DFT results

| Formula | Space group | Method | Refractive index at long wavelengths | Electronic permittivity | Refractive index at 589 nm | Birefringence at long wavelengths | Birefringence at 589 nm | Onset of direct absorption at 1 per μm [eV] |
|---|---|---|---|---|---|---|---|---|
| Ag2TeSeS2 | Cmc21 | r2SCAN+rVV10 shifted to the HSE06 gap | 2.80 | 7.84 | 3.33 | 0.313 | 0.567 | 2.33 |